DFT results

Calculations on Hg2Mg3S2Te3 (Imm2) with hybrid DFT (HSE06) yield a ΔHf of -0.85 eV per atom.
With DFT (PBEsol), we obtain for barium metatantalate (P4/mmm) a ΔHf of -3.07 eV per atom.
With WC, we obtain for TiMo2Zr6N3 (C2/m) (remark: doubtful: it includes the strain energy of another functional's geometry) a ΔHf of -0.86 eV per atom.
With DFT (r2SCAN), we obtain for WSn (P6/mmm) a ΔHf of 0.40 eV per atom.
With BEEF-vdW, we obtain for ZrCu2Ga (P4/mmm) (remark: doubtful: it includes the strain energy of another functional's geometry) a ΔHf of -0.17 eV per atom.
With DFT (r2SCAN), we obtain for Mn6Bi3SeS2 (C2/m) a ΔHf of -0.43 eV per atom.
With r²SCAN+rVV10, we obtain for La2ScInO (P4/mmm) a ΔHf of -1.58 eV per atom.
Calculations on LaPt2Al (R-3m) with vdW-DF2 yield a ΔHf of -1.25 eV per atom.
With DFT (PBEsol), we obtain for LiInAs (P-3m1) a ΔHf of -0.41 eV per atom.
Calculations on Na2O (P42/mnm) with OFR2 yield a ΔHf of -1.18 eV per atom. As measured, Na2O (anti-fluorite, Fm-3m) has a formation enthalpy of -99.4 kcal/mol (298 K).
Calculations on Ti3Ru3IrRh2Al3 (Imm2) with DFT (PBEsol) yield a ΔHf of -0.96 eV per atom.
With WC, we obtain for Sr2TaNO3 (Cmcm) (remark: doubtful: it includes the strain energy of another functional's geometry) a ΔHf of -2.79 eV per atom.
Calculations on BeCu2GeSe4 (I-4) with DFT (r2SCAN) yield a ΔHf of -0.46 eV per atom.
With DFT (PBEsol), we obtain for RbAg2YCl6 (R-3) a ΔHf of -1.54 eV per atom.
Calculations on BiSbTe2I2 (Pm) with rVV10 yield a ΔHf of -0.48 eV per atom.
Calculations on Zn2Cd2STe3 (C2) with DFT (PBEsol) yield a ΔHf of -0.45 eV per atom.
Calculations on Cu2SnSTe2 (Cmc2_1) with DFT-LDA (remark: doubtful: it includes the strain energy of another functional's geometry) yield a ΔHf of -0.08 eV per atom.
Calculations on Cs3SO4F (P-43m) with hybrid DFT (HSE06) yield a ΔHf of -2.08 eV per atom.
With BEEF-vdW, we obtain for Ga4PAsSb2 (I-4) a ΔHf of -0.25 eV per atom.
With hybrid DFT (HSE06), we obtain for TiPd2Zn (P4/mmm) (remark: doubtful: it includes the strain energy of another functional's geometry) a ΔHf of -0.67 eV per atom.
Calculations on Zr3MoPt2Si3 (Amm2) with DFT (PBEsol) yield a ΔHf of -1.06 eV per atom.
With optB88-vdW, we obtain for MgSc3O (Pm-3m) a ΔHf of -1.40 eV per atom.
With DFT (PBEsol), we obtain for Ga3AlSb2PN (Pm) a ΔHf of -0.19 eV per atom.
Calculations on MgCdHg2Te4 (Pm) with PBEsol+D3(BJ) yield a ΔHf of -0.23 eV per atom.